Calculated properties

* Ni1 P4 Pt1 (P2_1/c), element: Pt: HSE06, harmonic HSE06 rms displacement of Pt along one axis at 298 K 0.047 Å